Calculated properties

According to hybrid DFT (HSE06), Na2MgSiTe4 in I-42m has a formation enthalpy of -0.73 eV atom⁻¹. At the DFT (LDA) level, PbSn5Te6 in C2/m (remark: doubtful: it includes the strain energy of another functional's geometry) shows a formation enthalpy of -0.26 eV atom⁻¹.